kaliochalcite (KCu2H3S2O10)
functional: DFT (r2SCAN)
elastic constant (C44): 34.2 GPa
elastic constant (C55): 40.7 GPa
elastic constant (C66): 30.6 GPa
elastic constant (C15): 27.8 GPa
elastic constant (C25): 0.3 GPa
elastic constant (C35): 7.3 GPa

monoclinic K2CaPaS4 (P2/m, no. 10)
functional: r²SCAN+rVV10
volume: 26.6 Å³ per atom